Calculated properties

[DFT-HSE06] Ge2SbPTe6 (space group Pm) (remark: doubtful: it includes the strain energy of another functional's geometry): mixing energy relative to GeSbTe3 and GePTe3 in the P21/m structure = 13.96 meV/atom
[BEEF-vdW] V7Co6, (10-11) film, about 8 Å thick (remark: doubtful: the cells may be in different spin or electronic states, so their differences needn't come from the stated change): work function Φ = 4.6 eV
[SevenNet-0 (machine-learned potential)] Ni2CuIn2 (space group P-3m1): E_f = -0.1 eV atom⁻¹
[PET-OMat-S+D3(BJ) (machine-learned potential)] CsGaSe2 (space group C2), neutral gallium vacancy (VGa) (site 2 of 2), 32-atom cell, from the pure elements: ΔE_f = 3.4 eV